{"compound": "hexagonal tungsten carbide WC", "space_group": "P-6m2, hexagonal", "system": "free-standing (10-10) slab, 0.76 nm thick,, 6 atomic layers, unlike faces with the top one C-terminated", "method": "PBEsol on rescaled r2SCAN geometries", "remark": "a lower magnetic state may have been missed; functionals differ widely on its moments", "maximum magnetic moment per atomic site [μB]": 0.00}
{"compound": "tetragonal intermetallic TiAl", "space_group": "P4/mmm, tetragonal", "system": "unsupported Ø 0.85 nm nanowire with [100] axial orientation, made, indices of the four-atom cell, 14 atoms per repeat, as Al7Ti7", "method": "PBEsol on rescaled r2SCAN geometries", "maximum magnetic moment per atomic site [μB]": 1.19, "minimum local magnetic moment (negative if antiparallel to the largest) [μB]": -0.72, "signed sum of atomic magnetic moments in the 14-atom cell [μB]": 2.02}
{"compound": "Cu", "space_group": "Fm-3m", "system": "cleavage through a sheet of Mo on Cu sites in the (111) plane, 4.52 Mo per nm² or 1 per 4 primitive cells of the plane, neutral cell, cut between atomic planes 2.06 Å apart", "method": "DFT (r2SCAN)", "largest site magnetic moment with the two halves pulled rigidly apart by 2.2 Å [μB]": 1.76, "largest local moment μ_max in the unrelaxed, widely separated halves [μB]": 1.75}
{"compound": "cubic intermetallic RuAl", "space_group": "Pm-3m, cubic", "system": "free-standing (110) slab, 2.32 nm thick,, 11 atomic layers", "method": "RPBE on rescaled r2SCAN geometries", "remark": "functionals differ widely on its moments", "maximum magnetic moment per atomic site [μB]": 0.00}
{"compound": "Fe", "space_group": "Im-3m", "system": "cleavage through a sheet of Ge on Fe sites in the (110) plane, 4.55 Ge per nm² or 1 per 4 primitive cells of the plane, neutral cell, cut between atomic planes 1.97 Å apart", "method": "DFT-PBEsol", "largest site magnetic moment with the two halves pulled rigidly apart by 2.2 Å [μB]": 2.54, "largest local moment μ_max in the unrelaxed, widely separated halves [μB]": 2.54}
{"compound": "cubic Si", "space_group": "Fd-3m, cubic", "system": "(111) cleavage with Ga replacing Si atoms at the fracture plane, 1.95 Ga per nm² or 1 per 4 primitive cells of the plane, neutral cell, cut between atomic planes 2.36 Å apart", "method": "DFT (r2SCAN)", "largest site magnetic moment with the two halves pulled rigidly apart by 2.2 Å [μB]": 0.24, "largest local moment μ_max in the unrelaxed, widely separated halves [μB]": 0.26}
{"compound": "Os", "space_group": "P63/mmc", "system": "free-standing 0.81 nm diameter [2-1-10] nanowire, 10 atoms per repeat", "method": "RPBE on rescaled r2SCAN geometries", "remark": "functionals differ widely on its moments; its moments gain little, and may vanish with more k-points", "maximum magnetic moment per atomic site [μB]": 0.00}
{"compound": "hexagonal Co", "space_group": "P63/mmc, hexagonal", "system": "free-standing (0001) slab, 0.4 nm thick,, 2 atomic layers", "method": "RPBE on rescaled PBEsol geometries", "maximum magnetic moment per atomic site [μB]": 1.74, "signed sum of atomic magnetic moments in the 2-atom cell [μB]": 3.48}
{"compound": "orthorhombic titanium silicide TiSi2", "space_group": "Fddd, orthorhombic", "system": "unsupported Ø 1 nm nanowire with [001] axial orientation, made, with a the shortest axis and c the longest, 48 atoms per repeat, as Ti16Si32", "method": "PBEsol on rescaled r2SCAN geometries", "remark": "partly reconstructed from the ideal cut; functionals differ widely on its moments", "maximum magnetic moment per atomic site [μB]": 0.20, "minimum local magnetic moment (negative if antiparallel to the largest) [μB]": 0.00, "signed sum of atomic magnetic moments in the 48-atom cell [μB]": 1.05}
{"compound": "cubic Nb", "space_group": "Im-3m, cubic", "system": "free-standing (111) slab, 1.15 nm thick,, 12 atomic layers", "method": "RPBE on rescaled r2SCAN geometries", "remark": "functionals differ widely on its moments", "maximum magnetic moment per atomic site [μB]": 0.00}
{"compound": "cubic Ir", "space_group": "Fm-3m, cubic", "system": "free-standing (110) slab, 0.68 nm thick,, 5 atomic layers, with 9.5 H atoms/nm² adsorbed in an ordered layer on the top face", "method": "DFT (r2SCAN)", "remark": "magnetic here, unlike the bulk, perhaps spuriously; functionals differ widely on its moments", "maximum magnetic moment per atomic site [μB]": 0.37, "minimum local magnetic moment (negative if antiparallel to the largest) [μB]": 0.00, "signed sum of atomic magnetic moments in the 6-atom cell [μB]": 0.74}
{"compound": "cubic Rh", "space_group": "Fm-3m, cubic", "system": "free-standing (110) slab, 0.4 nm thick,, 3 atomic layers", "method": "PBEsol on rescaled r2SCAN geometries", "remark": "functionals differ widely on its moments", "maximum magnetic moment per atomic site [μB]": 0.09, "minimum local magnetic moment (negative if antiparallel to the largest) [μB]": 0.07, "signed sum of atomic magnetic moments in the 3-atom cell [μB]": 0.23}